Compound  Space group  Theory  Optical dielectric constant (real part, 633 nm)  Imaginary part of the dielectric function at 633 nm
La2Pt3AgAl4  P-4m2, no. 115  r2SCAN meta-GGA  -7.8  13